(101)-oriented U2N2Te surface (I4/mmm), film thickness 3.7 Å / PBEsol+SOC / magnetization M 0.64 μB per atom